Calculations on hexagonal AlBNAs [No. 187] with HSE06@PBE yield a calculated band gap of 1.03 eV.
With vdW-DF, we obtain for a (001) slab of orthorhombic CoWP [No. 62] (film thickness 6.7 Å) a calculated band gap of 0.00 eV.